DFT results

## (1 1 1) La3Ru4Sn13 surface (Pm-3n), terminated by 3 Sn, with Sn beneath and, on the other side, terminated by 3 Sn, with La3Ru4 beneath
r2SCAN meta-GGA results
mean surface energy: 1.14 J/m²
mean tensile surface stress averaged over directions: 0.7 N/m

## (1 0 0) Cu3Au-type Pt3Sn surface, PtSn-terminated, with 2 Pt beneath and, on the other side, terminated by 2 Pt, with PtSn beneath
r2SCAN meta-GGA results
mean surface energy: 1.81 J/m²
mean tensile surface stress averaged over directions: 2.6 N/m